First-principles data

| crystal | space group | functional | E_f [eV/atom] |
|---|---|---|---|
| BeN2W | P-6m2 | r2SCAN | -0.68 |
| LiMnSb | F-43m | r2SCAN | -0.46 |
| Br3Lu | R-3 | optB86b-vdW | -1.85 |
| RbScBrCl2 | Cmcm | r²SCAN+rVV10 | -2.17 |
| AlNaSe2 | I4/mcm | r2SCAN | -1.21 |
| GeHScV | I4/mmm | r2SCAN | -0.64 |
| TiP-type AsZr | P63/mmc | PBEsol | -1.22 |
| AsLiO7P2 | P-1 | r2SCAN | -2.08 |
| Al3NbO12V2 | C2/m | r2SCAN | -2.92 |
| CaAgSb | Pnma | r²SCAN+rVV10 | -0.80 |
| ZnSiSbAs | I212121 | r²SCAN+rVV10 | 0.40 |
| RhRuSb2Zr2 | P-4m2 | r2SCAN | -0.90 |
| CNSi | Pbcn | r²SCAN+rVV10 | -0.55 |
| ordered W0.5Mo0.5Se2 | P-6m2 | r²SCAN+D4 | -0.66 |
| In3ICl2 | Cmcm | r²SCAN+rVV10 | -0.83 |
| Al2AsSe6Tl | P1 | r²SCAN+rVV10 | -0.59 |